Computed values

At the DFT-r2SCAN level, TiRu3Al5 in Imm2 (at 5 GPa) shows a computed electronic band gap of 0.00 eV.

At the GW (G0W0 from PBE) level, monoclinic SnGe$_3$Se$_3$Te in Pm, no. 6 shows a computed electronic band gap of 0.80 eV.

According to DFT-HSE06, monoclinic HfTi$_2$PdNi$_3$Sb$_4$ in Pm, no. 6 has a computed electronic band gap of 0.00 eV.

At the DFT-r2SCAN level, monoclinic Y$_6$Ag$_4$AlGa in C2/m, no. 12 shows a computed electronic band gap of 0.00 eV.